crystal  symmetry  case  method  result
WGeSi  I4mm  -  DFT-PBEsol  electronic density of states near the Fermi level (within about 0.2 eV) 0.161 states/eV per atom
ZrNb2N3  Immm  +2.4% biaxial strain in the (100) plane, other dimensions held  DFT-PBE  electronic density of states near the Fermi level (within about 0.2 eV) 0.396 states/eV per atom; elastic strain energy 24.96 meV/atom; mean in-plane stress σ∥ (positive = tensile) 14.29 GPa
ZrNb3C4  R-3m  -  DFT-PBEsol  electronic density of states near the Fermi level (within about 0.2 eV) 0.323 states/eV per atom
Ru4Pd3  R3  at 10 GPa  DFT (LDA)  electronic density of states near the Fermi level (within about 0.2 eV) 1.223 states/eV per atom
HfVSe2Te2  -  sheet, +2% uniaxial strain along a shortest lattice vector, other dimensions held  DFT-PBE  electronic density of states near the Fermi level (within about 0.2 eV) 0.563 states/eV per atom; spin polarization ratio near the Fermi energy 73.97 %; max. atomic spin moment ms 1.444 Bohr magnetons; elastic strain energy 2.508 meV/atom; uniaxial membrane stress (negative in compression) 0.953 N/m
Na6ZnSn2  C2/m  -  RPBE  electronic density of states near the Fermi level (within about 0.2 eV) 0.098 states/eV per atom
Fe3Pd  P-6m2  -  DFT-PBE  electronic density of states near the Fermi level (within about 0.2 eV) 1.206 states/eV per atom; ⟨vF⟩ 2.330 10⁵ m/s; spin polarization ratio near the Fermi energy -73.65 %; max. atomic spin moment ms 2.730 Bohr magnetons; Drude ħω_p (rms average over x, y and z) 5.426 eV; free-carrier plasma energy in the ab plane 5.729 eV
HfTi2VSi4  Pmmm  -  DFT-PBE  electronic density of states near the Fermi level (within about 0.2 eV) 0.604 states/eV per atom
Ni3Cu3Si2  Pmm2  -  DFT-PBEsol  electronic density of states near the Fermi level (within about 0.2 eV) 0.496 states/eV per atom
MnNiBAs  Pm  at 6 GPa  DFT-PBE  electronic density of states near the Fermi level (within about 0.2 eV) 0.439 states/eV per atom; spin polarization ratio near the Fermi energy 4.89 %; max. atomic spin moment ms 2.249 Bohr magnetons
PdPtTe2  P-3m1  -1.2% uniaxial strain along [1-100]  DFT-PBEsol  electronic density of states near the Fermi level (within about 0.2 eV) 0.505 states/eV per atom; elastic strain energy 0.616 meV/atom; stress along the uniaxial loading direction (positive for tension) -0.760 GPa
Si3C2Ge  P3m1  at 8 GPa  DFT (LDA)  electronic density of states near the Fermi level (within about 0.2 eV) 0.235 states/eV per atom